Simulation summary

Compound, Space group, System, Functional, Remark, Result
CrFe5Ni6, C2/m, "(100) surface, 12.1 Å film", BEEF-vdW, doubtful, density of states within about 0.2 eV of the Fermi level 0.903 states/eV per atom; spin polarisation near the Fermi level -37.42 %; largest spin moment on one atom 2.724 μB
Ir2NiCu2Al5, #38, -, HISS, -, density of states within about 0.2 eV of the Fermi level 0.174 states/eV per atom
Nb2MoNi, #123, "(110) facet, slab thickness = 4.5 Å", r2SCAN+rVV10, -, density of states within about 0.2 eV of the Fermi level 0.739 states/eV per atom
Fe2Co2Ni, #107, -, BEEF-vdW, -, density of states within about 0.2 eV of the Fermi level 1.091 states/eV per atom; spin polarisation near the Fermi level -67.71 %; largest spin moment on one atom 2.600 μB
ScZn2Ga2, #139, "(100) facet, slab thickness = 3.9 Å", WC, -, density of states within about 0.2 eV of the Fermi level 0.511 states/eV per atom
Ca3InGa, #63, -, HSE06 hybrid DFT, -, density of states within about 0.2 eV of the Fermi level 0.383 states/eV per atom
Ta6RhPt5, #71, "(001) facet, slab thickness = 17.8 Å", HSE06 hybrid DFT, -, density of states within about 0.2 eV of the Fermi level 0.522 states/eV per atom
YGeS, #139, "(100) facet, slab thickness = 5.6 Å", r2SCAN meta-GGA, doubtful, density of states within about 0.2 eV of the Fermi level 0.356 states/eV per atom
Pd2CuIn, #139, -, r2SCAN+SOC, -, density of states within about 0.2 eV of the Fermi level 0.238 states/eV per atom; mean Fermi velocity 10.63 10⁵ m/s
Y2AsSb, -, "(11-20) film, about 8 Å thick (on the ordered crystal's own axes), with La for the outermost Y", GGA-PBEsol, -, density of states within about 0.2 eV of the Fermi level 0.229 states/eV per atom
HT-TiPtGe, Pnma, "(010) surface, 3.9 Å film", DFT-LDA, -, density of states within about 0.2 eV of the Fermi level 1.042 states/eV per atom
Mg2Zn3Al2, #12, -, GGA-PBEsol, -, density of states within about 0.2 eV of the Fermi level 0.309 states/eV per atom; shear modulus (Hill average) 24.58 GPa; Young's modulus (Hill average) 65.54 GPa; Poisson's ratio (Hill average) 0.333; longitudinal speed of sound in a polycrystal 4.810 km/s; transverse speed of sound in a polycrystal 2.405 km/s
Sc3Ru2Co, #123, "(110) facet, slab thickness = 8.9 Å", vdW-DF3-opt1, -, density of states within about 0.2 eV of the Fermi level 1.035 states/eV per atom
La6SbTe3S2, #12, "(010) facet, slab thickness = 19.6 Å", GGA-PBEsol, -, density of states within about 0.2 eV of the Fermi level 0.592 states/eV per atom
PdAuIn4, P4/mmm, "(101) surface, 7.4 Å film", HSE06 hybrid DFT, -, density of states within about 0.2 eV of the Fermi level 0.335 states/eV per atom
Co2PtCu2, #71, "(110) facet, slab thickness = 4.2 Å", HSE06 hybrid DFT, "doubtful: the cells may be in different spin or electronic states, so their differences needn't come from the stated change", density of states within about 0.2 eV of the Fermi level 0.221 states/eV per atom; spin polarisation near the Fermi level 21.59 %; largest spin moment on one atom 2.260 μB
Fe6Co5Ni, -, "(10-10) film, around 10 Å thick, {211} surface in the parent cubic setting, substitutional Ru on the outermost Fe sites", GGA-PBEsol, "doubtful: the cells may differ in a second way, such as a distortion that only some of them made, so their differences needn't come from the stated change", density of states within about 0.2 eV of the Fermi level 0.986 states/eV per atom; spin polarisation near the Fermi level -14.36 %
La2AgSi3, #187, "(11-20) facet, slab thickness = 4.2 Å", r2SCAN meta-GGA, -, density of states within about 0.2 eV of the Fermi level 0.476 states/eV per atom
AlSnS2, I4/mcm, "(100) surface, 3.9 Å film", DFT-LDA, doubtful, density of states within about 0.2 eV of the Fermi level 0.432 states/eV per atom
ZrTa4C5, I4/mmm, -, optPBE-vdW, -, density of states within about 0.2 eV of the Fermi level 0.308 states/eV per atom
ZrCd3, #221, "(111) facet, slab thickness = 7.5 Å", r2SCAN meta-GGA, -, density of states within about 0.2 eV of the Fermi level 0.943 states/eV per atom
ScIrGa, #62, "(100) facet, slab thickness = 12.6 Å", HISS, -, density of states within about 0.2 eV of the Fermi level 0.486 states/eV per atom
BaPt2GeBi, #11, "(100) facet, slab thickness = 4.8 Å", HISS, doubtful, density of states within about 0.2 eV of the Fermi level 0.666 states/eV per atom
Ir2Rh, #139, "(100) facet, slab thickness = 4.0 Å", EV93, doubtful, density of states within about 0.2 eV of the Fermi level 1.870 states/eV per atom
Ta5Pt, #12, -, HSE06 hybrid DFT, -, density of states within about 0.2 eV of the Fermi level 0.495 states/eV per atom
HfTaN, #129, "(100) facet, slab thickness = 8.2 Å", HSE06 hybrid DFT, -, density of states within about 0.2 eV of the Fermi level 0.460 states/eV per atom
RhMn3Te8, #166, "sheet, 2-layer", r2SCAN+rVV10, -, density of states within about 0.2 eV of the Fermi level 0.354 states/eV per atom; spin polarisation near the Fermi level 45.98 %; largest spin moment on one atom 3.571 μB
Ni6ZnGa8, #148, "(0001) facet, slab thickness = 9.7 Å", r2SCAN meta-GGA, -, density of states within about 0.2 eV of the Fermi level 0.299 states/eV per atom
Nb4W3Mo4, #12, "(110) facet, slab thickness = 8.9 Å", r2SCAN+SOC, -, density of states within about 0.2 eV of the Fermi level 0.725 states/eV per atom
PtPd2Al, I4/mcm, "(101) surface, 6.7 Å film", DFT-LDA, -, density of states within about 0.2 eV of the Fermi level 0.630 states/eV per atom
SmPdP, #194, -, GGA-PBEsol, -, density of states within about 0.2 eV of the Fermi level 2.845 states/eV per atom; spin polarisation near the Fermi level 92.86 %; largest spin moment on one atom 5.467 μB
Ca2Fe2Ge2N, #12, "(010) facet, slab thickness = 5.9 Å", HSE06 hybrid DFT, -, density of states within about 0.2 eV of the Fermi level 0.130 states/eV per atom; spin polarisation near the Fermi level 28.89 %; largest spin moment on one atom 3.050 μB